First-principles data

vdW-DF3-opt1 run on AgCaIS in R-3m finished: calculated band gap = 1.53 eV